1. Al4IrNiPt2 [#25]: GGA-PBEsol density of states within about 0.4 eV of the Fermi level 0.378 states/eV per atom